Simulation summary

At the r²SCAN+D3(BJ) level, monoclinic SOCl2 (thionyl dichloride) in P2_1/m, #11 (at 4 GPa) shows a maximum first-shell Cl–neighbour separation r_max of 2.104 angstrom and a volume strain εV of -20.37 %. At the DFT (r2SCAN) level, monoclinic K4HClBr2 in P2/m, #10 (+1.5% biaxial strain in the (001) plane) shows a maximum first-shell Cl–neighbour separation r_max of 3.146 angstrom and a (001) out-of-plane strain of -1.436 %.